According to r2SCAN+rVV10, an M-phase (P21/c) HfO₂ (1̄11) film with 6 layers of metal ions and vacuum on both sides (with 2 H2O taken up on each face, doped with 1 Ti for Hf per 44 Å² cell, dopants in the second cation layer) (remark: not checked against measurements) has a solution energy (taking up rutile TiO2 and giving off monoclinic HfO2) of 0.308 eV per Ti.